Simulation summary

rock-salt sodium chloride (space group Fm-3m) by GW (G₀W₀@PBE) → calculated band gap 8.07 eV; vs experiment: band gap = 8.81 eV